## cubic AlLiMoOs (F-43m), under biaxial strain of +1.2% in the (001) plane
hybrid DFT (HSE06) results
density of states within about 0.2 eV of the Fermi level: 0.052 states/eV per atom
energy relative to the unstrained cell: 3.504 meV/atom
mean in-plane stress, positive in tension: 3.498 GPa